Simulation summary

We ran r2SCAN on La2Bi2O7 (P21) and found that its C46 is 5.1 GPa.